First-principles data

Compound & Symmetry & Case & Functional & Density of states N(E) averaged over approximately E$_F$ ± 0.4 eV [states/eV per atom] \\
\hline
Hf1 N5 Nb1 Zr3 & I4mm & Se on the N site (SeN) (next to 4 Hf, 1 Nb and 1 Zr), 1 in 25 & PBEsol & 0.361 \\